First-principles data

HfZrO4 (hafnium zirconate) (Pc), Y_Zr–Y_Zr, polar orthorhombic phase, Hf and Zr in alternate (001) planes, charge -1, spin 1/2, about C1 symmetry, nucleus: O with 2 Hf at 2.10 to 2.17 Å, 1 O at 2.38 Å and 1 Y at 2.40 Å, with the most spin by HSE06 (remark: this charge is never the stable one) -> Fermi contact hyperfine coupling a_iso of ¹⁷O -50.0 MHz, ¹⁷O dipolar hyperfine coupling T (A∥ = a_iso + 2T) -106 MHz, C_Q(¹⁷O) -11.8 MHz, η 0.11, Voronoi spin population of the atom 0.686 electrons, spin-up minus spin-down s occupation in the atom's PAW sphere 0.011 electrons
germanium (100) surface (2×1) whose dimers each carry one hydrogen atom and one SH group, with all the groups on the same side of the row, Hf atom (in Cl3Hf; bonded to 3 Cl, and to 2 S of the surface) of the adsorbed product of the step S-H* + HfCl4 → S-HfCl3* + HCl, areal coverage of 0.78 per square nanometer by PBEsol ΔSCF on r2SCAN+rVV10 geometries (remark: not checked against measurements; the product may have lower forms; less sure, as electrons probably drifted into a level that the hole pulls down; less sure for a transition metal in a compound) -> ΔBE(Hf 4f7/2) vs. gas-phase HfCl4 (reference Hf bonded to 4 Cl) -2.56 eV
a-InGaZnO (In:Ga:Zn = 3:2:1), In atom (bonded to 6 O; 3.47 Å from the defect) at interstitial H (charge -1; as H on metal; nearest metals In at 1.8 Å, Ga at 2.4 Å, Ga at 2.9 Å, In at 2.9 Å and Zn at 3.0 Å) by r2SCAN (remark: not checked against measurements; a learned potential made the glass; usually not the lowest form at this charge; without the cell's charged background, about 0.2 eV higher per unit of positive charge; with the core hole its sign may differ) -> initial-state In 1s binding energy relative to the average for indium in the defect-free film -0.11 eV, In 1s binding energy shift in the initial-state approximation, relative to the same atom without the defect -0.02 eV
a shorted capacitor of wurtzite Ga0.67Sc0.33N (0001) between Ti-ended TiC(111) electrodes, 8 cation planes thick, ordered alloy with zigzag chains of the rarer cation, rock-salt TiC strained to fit the film, single domain by PBEsol with a finer k-mesh on r2SCAN+rVV10 geometries (remark: the same calculation in HSE06 missed its lab check; the electrode is strained by up to 6.3%; an interface reacted; rough, as the potential in the film isn't linear) -> electron barrier Φ_e at the interface with negative bound polarization charge 0.98 eV, Schottky barrier for electrons Φ_Bn (P toward the contact) 0.56 eV, depth of the valence-band maximum below the electrode Fermi level (P away from the interface) 2.03 eV, p-type Schottky barrier with polarisation pointing towards the interface 2.44 eV
3C-carborundum, B_C–B_Si, 3C polytype, charge -1, spin 1/2, about C3v symmetry, nucleus: Si with 4 C at 1.88 to 1.89 Å, 4.79 Å from the atom with the most spin, mean of 3 alike by PBEsol on HSE06 geometries (remark: the isotropic part lacks core polarization) -> A_iso(²⁹Si) -1.00 MHz, axial spin-dipolar term b of the ²⁹Si A-tensor (A∥ = a_iso + 2b) -0.58 MHz
tetragonal Al3Os2 (I4/mmm), unsupported 1.76-nm-thick nanosheet with (110) faces, made, conduction along [1-10] at 300 K, 8 atomic planes thick by r2SCAN (remark: not checked against measurements) -> conductance per unit width in the ballistic limit 12.2 G₀/nm, ballistic conductance per unit area 0.536 ×10¹⁵ S/m², area-normalized ballistic conductance relative to bulk 0.961, CRTA conductivity divided by the bulk value at identical τ 0.573
cubic CoSi (cobalt monosilicide) (P213), carbon atoms inserted at random interstitial positions, 12.0 for every 100 sites of the host lattice, starting from ferromagnetic order, stationary atoms, mean over transport directions, conductivities of both spins summed by r2SCAN + Kubo-Greenwood on PBEsol geometries (remark: not checked against measurements; spin mixing could raise it; unreliable and perhaps mostly an artifact, as the method gives even the perfect crystal a sizable resistivity; the host has few or slow carriers, so it may be off severalfold; the interstitials may not be on their most stable site; another site could change it twofold or more; the lattice partly rebuilt itself on relaxing; a cell changed shape, which a film might not allow; not fully relaxed; this functional tends to overestimate metals' moments) -> ρ_0 377 μΩ·cm, residual resistivity per unit defect concentration 31 μΩ cm per % of sites
a-InGaZnO (In:Ga:Zn = 2:1:3), O atom (bonded to 1 In, 1 Ga and 2 Zn; 2.87 Å from the defect) at interstitial H (charge -1; as a hydroxyl; nearest metals Zn at 2.4 Å, Ga at 2.4 Å, In at 2.6 Å, In at 2.8 Å and Zn at 3.0 Å) by LAK on r2SCAN geometries (remark: such values missed their lab check; a learned potential made the glass; metals trap two of the electrons, and in HSE06 such forms are almost never as stable as charge +1) -> ¹⁷O C_Q -3.28 MHz
clean Pt(111) surface, surface Pt atom (bonded to 9 Pt, and to C and Co of the adsorbate; 0.2 Å above the adsorbate-free surface's top heavy atom) beside the adsorbed product of the step Co(C5H5)(CO)* → Co(C5H5)* + CO* (earlier: CoCp(CO)2 dissociates at its bond to CO), areal coverage of 0.94 per square nanometer by RPBE ΔSCF on r2SCAN+rVV10 geometries (remark: its lab check passed, but had no case like this; the program warned about the relaxation's electronic state; the product may have lower forms) -> Pt 4f7/2 binding energy (referenced to the Fermi level, calibrated to one measured line) 71.36 eV, Pt 4f7/2 chemical shift referenced to the substrate's own Pt 4f7/2 line 0.30 eV
monoclinic HfO2 (P21/c), S on O's site next to a vacancy of O, charge -1, spin 1/2, on the O site with 3 Hf at a mean 2.08 Å and the O site with 3 Hf at a mean 2.08 Å, about C1 symmetry, nucleus: Hf with 6 O at 2.04 to 2.31 Å and 1 S at 2.40 Å, 4.46 Å from the atom with the most spin by r2SCAN on HSE06 geometries (remark: hardly checked against measurements for such a metal; this charge is never the stable one; the orbital term is left out, and may be large; the isotropic part lacks core polarization) -> ¹⁷⁷Hf Fermi contact hyperfine interaction 24.5 MHz, dipolar ¹⁷⁷Hf hyperfine coupling constant T (A∥ = a_iso + 2T) 1.36 MHz
cubic calcium difluoride, B_i center, minimum-energy geometry along the jump path by r2SCAN (remark: a rival form or path lies close; the supercell may bias an open shell's anisotropy; not checked against measurements) -> minimum eigenvalue of the elastic dipole tensor P(q = -1), electron chemical potential at the VBM (positive for a defect that expands the host) 9.5 eV, P_2 (principal elastic dipole components ordered P_1 ≤ P_2 ≤ P_3, positive = expansive), q = -1, E_F = E_VBM 14.3 eV, P_max(q = -1, E_F = E_VBM), largest eigenvalue of the elastic dipole tensor (positive = expansion) 14.3 eV
tetragonal ZnMgSe2 (P-4m2), Te_Se center, atomically ordered alloy by DD-RSH-CAM -> most positive thermodynamically stable charge state 2 e, lowest stable charge state 0.00 e
amorphous Ga-Zn mixed oxide with a molar Ga-to-Zn ratio of 5:1, O atom (bonded to 2 Ga and 1 Zn; 3.18 Å from the defect) at an O vacancy holding one H (charge -1; as H on metal; the missing O was bonded to 2 Ga and 1 Zn; nearest metals Ga at 1.4 Å, Ga at 1.8 Å, Zn at 2.8 Å, Ga at 3.2 Å and Ga at 3.3 Å) by r2SCAN (remark: such values missed their lab check; a learned potential made the glass; metals trap two of the electrons) -> ¹⁷O C_Q 5.75 MHz, quadrupole asymmetry parameter η 0.29
amorphous In-Zn mixed oxide with a molar In-to-Zn ratio of 1:5, In atom (bonded to 5 O; to 6 O without the defect; 3.78 Å from the defect) at interstitial H (charge -1; as a hydroxyl; nearest metals Zn at 2.3 Å, Zn at 2.3 Å, Zn at 2.6 Å, In at 2.6 Å and In at 2.6 Å) by r2SCAN (remark: not checked against measurements; a learned potential made the glass; metals trap two of the electrons, and in HSE06 such forms are almost never as stable as charge +1; without the cell's charged background, about 0.2 eV higher per unit of positive charge; with the core hole its sign may differ) -> initial-state In 1s binding energy relative to the average for indium in the defect-free film 0.00 eV, In 1s binding energy shift in the initial-state approximation, relative to the same atom without the defect 0.41 eV
amorphous Ta3N5, reaction Ta-N + HCl → Ta-Cl + H-N of one molecule with one Ta-N bond, at one 1.94 Å bond picked for a low product, with the attacked Ta bonded to 5 N, and the leaving N to 3 Ta at angles of 100° and 102° to the bond by PBE0-D3(BJ) on r2SCAN+rVV10 geometries (remark: a learned potential made the glass) -> theoretical HOMO–LUMO gap at Γ of the initial molecule-free cell 3.08 eV
bare Au(111) surface, ordered monolayer of the alcohol C4H10O (R-OH → RO* + ½ H2, R = butyl), molecular coverage 3.92 nm⁻², 2 per periodic cell by BEEF-vdW on rev-vdW-DF2 geometries (remark: this kind of calculation missed its lab check; such changes were mostly too negative; without the herringbone reconstruction) -> ΔΦ -0.81 eV
cubic boron nitride, C_N–S_N, charge +1, spin 1/2, about Cs symmetry, nucleus: N with 4 B at 1.53 to 1.59 Å, 2.57 Å from the atom with the most spin, mean of 2 alike by r2SCAN on HSE06 geometries -> Voronoi spin population of the atom 0.027 electrons
HfB2 (P6/mmm), dissolved Co, rich limits set by the pure elements or spontaneous vacancies, ignoring other compounds by optB86b-vdW on r2SCAN geometries (remark: the same calculation in r2SCAN missed its lab check; may not be converged with the cell's size; this route is in doubt) -> equilibrium activation energy for diffusion by the Hf vacancy mechanism, relative to its most stable site (Hf-rich limit) 12.75 eV, Q (V_Hf mechanism, equilibrium, B-rich, from the most stable site) 6.21 eV
B1 magnesium monoxide, Sc_Mg–Sc_Mg, charge 0, spin 1, about D2h symmetry, nucleus: Sc with 6 O at 2.17 to 2.25 Å, part of the defect and with the most spin, mean of 2 alike by PBEsol on HSE06 geometries -> Voronoi spin population of the atom 0.717 electrons
clean Cu(111) surface, Si atom (bonded to 2 H and 2 N, and to 2 Cu of the surface) of intact adsorbed SiH2(NEt2)2, areal coverage of 0.67 per square nanometer by PBEsol ΔSCF on r2SCAN+rVV10 geometries (remark: not checked against measurements) -> core-level Si 2p3/2 binding-energy shift (relative to Si bonded to 2 H and 2 N in gaseous SiH2(NEt2)2, after adding the adsorbate-free surface's work function) -0.44 eV
amorphous In-Ga-Zn oxide (In:Ga:Zn = 1:2:1), O atom (neighbours Ga at 1.82 Å (which has 4 O), Zn at 1.97 Å (4 O), In at 2.05 Å (5 O)), defect-free, quenched sample 6, 1 eV broadening, energy scale calibrated to ZnO's measured peak by LAK with a full core hole on r2SCAN geometries (remark: such values missed their lab check; a learned potential made the glass) -> leading-edge position of the O K-edge XAS at σ_abs = 0.25 Mb 531.63 eV, O K-edge absorption centroid position in the 528–548 eV window 538.51 eV, O K-edge XAS peak position (1st of 2 peaks) 534.4 eV, O K-edge photoabsorption peak location (no. 2 of 2) 540.2 eV
SiCl4/Si-terminated NiSi2(111) with an Cl precoverage of 5.2 nm⁻², in-plane cell area 1.15 nm² by rev-vdW-DF2 -> Bader charge on the adsorbate (net) 0.01 e, Δφ on adsorption -0.23 eV, harmonic ν_max of the adsorbate 595 cm^-1
bare GaSb(110) surface, etch step (*Sb)2GaF → the surface without it + GaF(g) (GaF leaving; once the site has reacted with 1 HF), surface area of 1.58 nm² per cell by r2SCAN+rVV10 (remark: it's only for a move to another site; the saddle may be that of another motion) -> Ga-Sb interatomic distance at the saddle point, shorter of two bonds the reaction breaks 2.76 angstrom, Ga-Sb interatomic distance at the saddle point, longer of two bonds the reaction breaks 2.77 angstrom, lower bound on ν‡, the imaginary frequency at the saddle point 57 cm^-1
SiO2(0001) (α-quartz, 9.7 geminal SiOH/nm²), etch step (*O)SiF3 + HCl(g) + NH3(g) → *OH + NH3(g) + SiClF3(g) (HCl breaking the last Si-O back bond, with NH3 as the proton's relay; once the site has reacted with 1 HF), simulation cell of 1.44 nm² by rev-vdW-DF2//r2SCAN+rVV10 (remark: r2SCAN+rVV10 missed its lab check on barriers; a barrierless path may exist; a higher saddle may lie on the way; a proton is already shared or passed in the adsorbed state; the saddle covers only a later part of the step) -> activation barrier relative to the adsorbed reactants 1.63 eV, overall energy barrier (largest increase from any state to a subsequent one, including desorption) 1.63 eV